Calculated properties

| compound | symmetry | method | remark | formation energy [eV per atom] | observed |
|---|---|---|---|---|---|
| TaCl5 | C2/m | BLYP | it relaxed far from the starting structure | -1.47 | formation enthalpy -857 kJ/mol (298 K) |
| chalcopyrite CdP₂Si | - | r²SCANh | - | -0.30 | formation enthalpy -108.8 kJ/mol |